At the r2SCAN meta-GGA level, NbScCa$_{2}$O$_{6}$ (R-3) shows a minimum optical phonon frequency ω$_{min}$ at the Γ point (imaginary modes negative) of -97.74 cm^-1.